{"formula": "gaseous HfCl3(OiPr)", "case": "name: trichloro(isopropoxo)hafnium", "xc": "ωB97M-V//ωB97X-D3(BJ)", "ΔE_relax (cation, neutral geometry → cation geometry) [eV]": -0.77}
{"formula": "gaseous HfF4(PMe3)", "case": "name: tetrafluoro(trimethylphosphine)hafnium", "xc": "ωB97M-V//ωB97X-D3(BJ)", "ΔE_relax (cation, neutral geometry → cation geometry) [eV]": -1.40}
{"formula": "gaseous AlMe(O2CH)", "case": "name: (formato)(methyl)aluminium", "xc": "ωB97M-V//ωB97X-D3(BJ)", "ΔE_relax (cation, neutral geometry → cation geometry) [eV]": -1.07, "energy of the relaxed, rearranged anion relative to the anion at the neutral geometry [eV]": -0.54}
{"formula": "gaseous Nb(NEt2)2", "case": "name: bis(diethylamido)niobium", "xc": "ωB97M-V//ωB97X-D3(BJ)", "energy of the rearranged cation relative to the cation at the neutral geometry [eV]": -0.50, "energy change on structural relaxation of the anion after vertical electron attachment [eV]": -0.03}
{"formula": "gaseous Ru(CO)4(thf)", "case": "name: tetracarbonyl(tetrahydrofuran)ruthenium", "xc": "ωB97M-V//ωB97X-D3(BJ)", "ΔE_relax (cation, neutral geometry → cation geometry) [eV]": -1.06, "energy change on geometry relaxation after vertical electron attachment to the neutral (anion breaks into loosely associated fragments) [eV]": -1.24}
{"formula": "gaseous Rh(acac)(cod)", "case": "name: (acetylacetonato)(1,5-cyclooctadiene)rhodium", "xc": "ωB97M-V//ωB97X-D3(BJ)", "ΔE_relax (cation, neutral geometry → cation geometry) [eV]": -0.27}
{"formula": "gaseous Sb(NH2)3", "case": "name: triamidoantimony", "xc": "ωB97M-V//ωB97X-D3(BJ)", "ΔE_relax (cation, neutral geometry → cation geometry) [eV]": -0.60}
{"formula": "gaseous SnCl(NH2)2", "case": "name: diamidochlorotin", "xc": "ωB97M-V//ωB97X-D3(BJ)", "ΔE_relax (cation, neutral geometry → cation geometry) [eV]": -0.95, "energy change on structural relaxation of the anion after vertical electron attachment [eV]": -0.83}
{"formula": "gaseous In(NMe2)", "case": "name: (dimethylamido)indium", "xc": "ωB97M-V//ωB97X-D3(BJ)", "ΔE_relax (cation, neutral geometry → cation geometry) [eV]": -0.50}
{"formula": "gaseous GeMe3(SiMe3)", "case": "name: trimethyl(trimethylsilyl)germane", "xc": "ωB97M-V//ωB97X-D3(BJ)", "ΔE_relax (cation, neutral geometry → cation geometry) [eV]": -0.84}
{"formula": "gaseous Sn(OH)(OiPr)", "case": "name: hydroxo(isopropoxo)tin", "xc": "ωB97M-V//ωB97X-D3(BJ)", "ΔE_relax (cation, neutral geometry → cation geometry) [eV]": -0.57, "energy change on structural relaxation of the anion after vertical electron attachment [eV]": -0.20}
{"formula": "gaseous P(SH)3", "case": "name: tris(sulfanyl)phosphine", "xc": "ωB97M-V//ωB97X-D3(BJ)", "ΔE_relax (cation, neutral geometry → cation geometry) [eV]": -0.36}